compound & space group & system & lab value & method & remark & result \\
\hline
L12 PtCu$_3$ & - & - & - & DFT-PBEsol & - & λ$_{ep}$ 0.128; electron mean free path at 300 K 28.64 nm \\
TaRuIrRh & #47 & - & - & DFT-r2SCAN & - & λ$_{ep}$ 0.375; electron mean free path at 300 K 9.941 nm \\
CaLaPdAu & #38 & - & - & DFT-r2SCAN & - & λ$_{ep}$ 0.360; electron mean free path at 300 K 6.368 nm \\
Ti$_3$Mo & #71 & constrained to the V$_3$Mo lattice & - & DFT-r2SCAN & - & λ$_{ep}$ 1.198; electron mean free path at 300 K 1.823 nm \\
In$_3$Li & #221 & - & - & DFT-r2SCAN & doubtful: two programs disagree under PBEsol & λ$_{ep}$ 0.675 \\
ZrHfRu2 & Fm-3m & on the lattice of ZrNbRu2 & - & DFT-PBEsol & - & λ$_{ep}$ 0.150; electron mean free path at 300 K 35.97 nm \\
VWCN & #31 & constrained to the NbWCN lattice & - & DFT-r2SCAN & doubtful & λ$_{ep}$ 0.090; electron mean free path at 300 K 21.69 nm \\
alpha-Zr & P63/mmc & +4.5% shear strain between [11-20] and [0001] & unstrained Zr (hcp, P63/mmc): electron–phonon coupling constant 0.41 & DFT-PBEsol & - & λ$_{ep}$ 0.684; electron mean free path at 300 K 3.019 nm \\